Simulation summary

Within r2SCAN, cubic bismuth platinum oxide (Bi3Pt3O11) (Pn-3, No. 201) is found to have a shear modulus of 64 GPa and a modulus of elasticity in tension of 170 GPa. monoclinic magnesium cadmium telluride (Mg2CdTe3) (Cc, No. 9) was studied in r2SCAN, where its crystal density equals 4.40 g cm⁻³, its energy relative to the most stable decomposition products equals 2 meV/atom and its energy of cohesion equals 2.78 eV atom⁻¹.